* Au-Ag compound Au₃Ag [No. 166], neutral missing Ag atom (v_Ag), periodic cell with 32 atoms: DFT-r2SCAN (remark: doubtful) density of states N(E) averaged over approximately E_F ± 0.4 eV 0.333 states/eV per atom
* ordered HfS₀.₅SeTe₀.₅ [No. 156], substitutional I on the S site (I_S), substituted fraction x = 1/4: PBE+D3(BJ) (remark: doubtful) density of states N(E) averaged over approximately E_F ± 0.4 eV 0.260 states/eV per atom
* In2AlNSb2 [P3m1]: DFT-PBEsol density of states N(E) averaged over approximately E_F ± 0.4 eV 0.228 states/eV per atom
* bcc Nb, substitutional Zr dopant (Zr_Nb), substituted fraction x = 1/32: DFT (LDA) density of states N(E) averaged over approximately E_F ± 0.4 eV 1.417 states/eV per atom
* silver selenide AgSe₃ [No. 229]: revPBE+D3(BJ) (remark: doubtful) density of states N(E) averaged over approximately E_F ± 0.4 eV 0.491 states/eV per atom
* BaFe2Al9 [P6/mmm], Ga substituting for Fe, 1 in 4: DFT-PBE density of states N(E) averaged over approximately E_F ± 0.4 eV 0.302 states/eV per atom
* Nb-In-Sn compound Nb₆InSn [No. 200]: DFT-PBE (remark: doubtful) density of states N(E) averaged over approximately E_F ± 0.4 eV 1.185 states/eV per atom
* RuIr2NiAl4 [R-3m], Fe substituting for Al (next to 4 Ir, 1 Ni and 3 Ru), 25% Fe: DFT-PBE density of states N(E) averaged over approximately E_F ± 0.4 eV 0.478 states/eV per atom, DOS spin polarization near E_F -17.90 %, net spin magnetic moment per cell 4.192 Bohr magnetons, maximum site-projected spin moment 3.256 Bohr magnetons
* TiMo₃C₂N₂ [No. 164]: DFT-r2SCAN density of states N(E) averaged over approximately E_F ± 0.4 eV 0.359 states/eV per atom
* NbWSe3Te [P3m1], neutral W vacancy, 24-atom cell: PBE+D3(BJ) (remark: doubtful) density of states N(E) averaged over approximately E_F ± 0.4 eV 0.837 states/eV per atom
* CSi₃ [No. 166]: rSCAN (remark: doubtful) density of states N(E) averaged over approximately E_F ± 0.4 eV 0.151 states/eV per atom
* La7RuPdTe2 [Cm], neutral La vacancy (site 7 of 7), 33-atom cell: DFT-PBE (remark: doubtful: the average over energy may be far from the value at the Fermi level itself, and can even change the other way) density of states N(E) averaged over approximately E_F ± 0.4 eV 0.946 states/eV per atom
* ordered Ga₀.₂₅Al₀.₇₅ [No. 65]: DFT-PBEsol density of states N(E) averaged over approximately E_F ± 0.4 eV 0.394 states/eV per atom
* Li-Pd-Zn-Sn compound Li₂Pd₄ZnSn [No. 166], substitutional Ag on the Zn site (Ag_Zn), substituted fraction x = 1/4: DFT (LDA) density of states N(E) averaged over approximately E_F ± 0.4 eV 0.361 states/eV per atom
* hcp Co, substitutional Pt dopant (Pt_Co), substituted fraction x = 1/36: DFT-PBEsol density of states N(E) averaged over approximately E_F ± 0.4 eV 0.953 states/eV per atom, DOS spin polarization near E_F -50.02 %, net spin magnetic moment per cell 56.69 Bohr magnetons, maximum site-projected spin moment 1.687 Bohr magnetons
* tin platinum selenide SnPt₂Se₆ [No. 164], substitutional S on the Se site (S_Se) (site 2 of 3), substituted fraction x = 1/24: optB88-vdW density of states N(E) averaged over approximately E_F ± 0.4 eV 0.183 states/eV per atom
* titanium tantalum silicide TiTaSi₄ [No. 38], neutral missing Ti atom (v_Ti), periodic cell with 30 atoms: DFT-PBE density of states N(E) averaged over approximately E_F ± 0.4 eV 0.325 states/eV per atom
* Si₄Ge₃C [No. 215]: SCAN density of states N(E) averaged over approximately E_F ± 0.4 eV 0.058 states/eV per atom
* AgPd2AuSn2 [P-3m1]: DFT-PBE density of states N(E) averaged over approximately E_F ± 0.4 eV 0.294 states/eV per atom
* Ti-Pd compound Ti₂Pd₃ [No. 63]: DFT-PBEsol density of states N(E) averaged over approximately E_F ± 0.4 eV 0.895 states/eV per atom
* L12 Fe₃Pt [No. 221], neutral missing Pt atom (v_Pt), periodic cell with 32 atoms: DFT-PBEsol density of states N(E) averaged over approximately E_F ± 0.4 eV 1.115 states/eV per atom, DOS spin polarization near E_F -48.93 %, maximum site-projected spin moment 2.718 Bohr magnetons
* Ti2CSn MAX phase [P63/mmc], Sb substituting for Sn, under +1.6% of biaxial strain in the (0001) plane (on the ordered crystal's own axes), 1 in 8: r²SCAN+D3(BJ)+SOC density of states N(E) averaged over approximately E_F ± 0.4 eV 0.480 states/eV per atom
* hafnium cobalt nickel silicide HfCoNiSi₂ [No. 119], substitutional As on the Si site (As_Si), substituted fraction x = 1/10: optB86b-vdW density of states N(E) averaged over approximately E_F ± 0.4 eV 0.620 states/eV per atom, DOS spin polarization near E_F -2.47 %, net spin magnetic moment per cell 3.329 Bohr magnetons, maximum site-projected spin moment 0.458 Bohr magnetons
* cobalt nickel silicide Co₂NiSi₆ [No. 164], substitutional Ga on the Si site (Ga_Si) (next to 4 Co), substituted fraction x = 1/24: DFT-r2SCAN density of states N(E) averaged over approximately E_F ± 0.4 eV 0.269 states/eV per atom